Compound  Space group  experimental value  Functional  Shear modulus [GPa]  Young's modulus [GPa]  Poisson ratio  Density [g/cm³]  Hydrostatic bulk modulus [GPa]  Universal anisotropy index
Y-Au-Al compound YAu2Al  P6_3/mmc, hexagonal  -  r2SCAN  48.0  126  0.31  10.6  112  0.04
Hf-Pt compound Hf2Pt3  I4/mmm, tetragonal  -  r2SCAN  69.2  186  0.35  17.8  201  0.84
La5Sn3As (lanthanum tin arsenide)  P6_3/mcm, hexagonal  -  r2SCAN  28.8  73.0  0.27  6.33  50.4  0.56
VTeSe4  P-1, triclinic  -  r2SCAN+rVV10  13.2  33.5  0.27  5.48  21.8  2.8
MgCrB4  Pbam  -  r2SCAN  152  356  0.17  3.67  175  0.28
Sr-Rh-Cu compound Sr2RhCu  R3m, rhombohedral  -  r2SCAN+rVV10  12.2  32.1  0.32  4.64  26.2  4.4
TiNbB4 (titanium niobium boride)  P6/mmm, hexagonal  -  r2SCAN  249  575  0.16  5.75  276  0.17
Mg2ZrTaN4  P2/m  -  r2SCAN  150  364  0.21  7.19  210  0.31
Nb-Rh-Pt compound Nb6RhPt5  Immm, orthorhombic  -  r2SCAN  121  312  0.29  14.1  247  1.1
Nb-Cu-Al compound NbCuAl2  P4/mmm, tetragonal  -  r2SCAN  95.3  235  0.23  5.92  148  0.09
RbZn2Se2O7H  P-1, triclinic  -  r2SCAN  12.1  30.8  0.28  4.10  21.5  1.4
Ti4GeSi7  I212121  -  r2SCAN  118  279  0.18  4.49  143  0.38
Mg2PtAl3  P63/mmc  -  r2SCAN  59.5  149  0.26  5.31  101  0.16
V11Ge8  Pnma  density = 6.89 g/cm³ (orthorhombic)  r2SCAN  101  241  0.19  7.06  129  0.06
Rb3NbS4  Pnma  -  r2SCAN+rVV10  8.8  23.0  0.31  3.15  19.8  0.19
GaLaOSe2  Pca2_1, orthorhombic  -  r2SCAN  33.3  83.3  0.25  5.76  55.7  0.28
K6CdTe4 (potassium cadmium telluride)  P6_3mc, hexagonal  -  r2SCAN+rVV10  7.1  18.5  0.30  3.29  13.5  1.3
Y-Hg compound YHg2  P6/mmm, hexagonal  -  r2SCAN  34.5  89.4  0.30  11.4  70.2  0.35
Ti-V-W compound TiV3W4  Pmmm, orthorhombic  -  r2SCAN  50.8  142  0.40  13.2  241  0.56
ZnCrTiS4 (zinc chromium titanium sulfide)  Imma, orthorhombic  -  r2SCAN  39.6  104  0.31  3.78  90.1  0.23
Cr-Pd-Au compound CrPd4Au  C2/m, monoclinic  -  r2SCAN  47.0  129  0.37  12.2  167  2.3
BaCu5AuP2 (barium copper gold phosphide)  P4/mmm, tetragonal  -  r2SCAN  28.0  75.1  0.34  7.83  79.5  2.9
Rh-Pd-Cu compound RhPd9Cu2  P4/mmm, tetragonal  -  r2SCAN  60.3  163  0.35  11.4  182  1.2
Ba-Pd-Ga compound BaPd5Ga2  Immm, orthorhombic  -  r2SCAN  39.6  105  0.32  9.06  98.9  0.31
TcTlH2Cl8  C2/m, monoclinic  -  r2SCAN+rVV10  8.1  20.1  0.24  3.48  11.4  2.9
C10H8CdClN3S  P-1, triclinic  -  r2SCAN+rVV10  5.6  15.0  0.35  2.10  15.6  3.5
Ni-In compound NiIn5  Pmma, orthorhombic  -  r2SCAN  22.5  60.0  0.33  7.87  59.9  0.14
Ba8N2S  C2/m, monoclinic  -  r2SCAN+rVV10  3.8  9.9  0.31  3.39  8.6  1.7
InGeF7  P2_1, monoclinic  -  r2SCAN  37.2  90.5  0.21  4.84  50.4  2.6
Ba-Ru-Ga compound Ba2Ru2Ga5  P4/mmm, tetragonal  -  r2SCAN  24.0  63.1  0.31  5.83  51.2  7.4
Ti-Ir-Zn compound Ti5IrZn2  I4/mmm, tetragonal  -  r2SCAN  60.0  158  0.32  7.53  143  0.71
Hf9Mo4Si  P63/mmc  -  r2SCAN  63.0  165  0.31  12  144  0.12